Computed values

At the DFT-r2SCAN level, monoclinic Sc3AlIn2N6 in No. 12 shows an average distance d_avg from In to the 6 nearest atoms of 2.319 Å and an average distance d_avg from Al to the 6 nearest atoms of 2.135 Å.
According to DFT-r2SCAN, monoclinic ordered ScAl0.5In0.5Si2O7 in No. 5 has an average distance d_avg from In to the 6 nearest atoms of 2.146 Å and an average distance d_avg from Al to the 6 nearest atoms of 1.953 Å.
At the DFT-PBE level, monoclinic ordered NaAl0.5In0.5Si2O6 in No. 5 shows an average distance d_avg from In to the 6 nearest atoms of 2.161 Å and an average distance d_avg from Al to the 6 nearest atoms of 1.973 Å.
According to DFT-PBEsol, Cu3AlIn2O6 in C2/m has an average distance d_avg from In to the 6 nearest atoms of 2.178 Å and an average distance d_avg from Al to the 6 nearest atoms of 1.935 Å.
At the DFT-r2SCAN level, wolframite InTaO4 shows an average distance d_avg from In to the 6 nearest atoms of 2.173 Å.
According to DFT-PBE, monoclinic YInSi2O7 in No. 5 has an average distance d_avg from In to the 6 nearest atoms of 2.205 Å and an average distance d_avg from Y to the 6 nearest atoms of 2.285 Å.
According to DFT (LDA), monoclinic ScInSi2O7 in No. 5 has an average distance d_avg from In to the 6 nearest atoms of 2.159 Å and an average distance d_avg from Sc to the 6 nearest atoms of 2.097 Å.
At the DFT-PBEsol level, monoclinic ordered YSc0.5In0.5N2 in No. 12 shows an average distance d_avg from In to the 6 nearest atoms of 2.390 Å.
At the DFT-PBEsol level, monoclinic ordered ZnIn0.5Ga0.5AlO4 in No. 12 shows an average distance d_avg from In to the 6 nearest atoms of 2.123 Å and an average distance d_avg from Ga to the 6 nearest atoms of 2.002 Å.